Simulation summary

When barium tin copper phosphide (BaSnCu₂P₂) (P3̄m1) is calculated with r²SCAN, the ρ_calc is 5.889 g/cm^3, the average nearest-neighbour interatomic distance is 2.619 Å, the lattice constant a is 4.068 Å, the c-axis lattice parameter is 8.758 Å and the mean Sn-site bond distance (CN = 12) is 3.075 Å.
We ran HISS on C6H4BCl3N2Se (C2/m) (at 6 GPa) and found that its calculated energy gap is 1.94 eV.
When AlIn₄PSb₄ (R3m) is calculated with HSE06, the calculated energy gap is 0.00 eV.
When Cd₄Mg₂Se₄TeS (Cm) (lattice parameters set to Mg₂Zn₄Se₄TeS values) is calculated with M06-SX (remark: doubtful: a control may not isolate what it is meant to, or may not be quite as described), the calculated energy gap is 2.25 eV.
When beryllium phosphide (BeP₂) (P2₁/c) (+0.5% (010) biaxial strain) is calculated with HSE06, the longest Be–X distance (X = first-shell neighbor) is 2.229 Å and the (010) out-of-plane strain is -0.236 %.
We ran PBEsol on SnRb₂Po₂ (Ibam) and found that its enthalpy of formation is -0.55 eV/atom.
When ZnMgSSe (Pm) (+1.6% (001) biaxial strain) is calculated with DD-r2SCANH, the calculated minimum direct band gap is 3.728 eV.
We ran HSE06+D3(BJ) on yttrium gallium iodide (YGaI) (P3̄m1) (remark: doubtful: it includes the strain energy of another functional's geometry) and found that its enthalpy of formation is -1.40 eV/atom.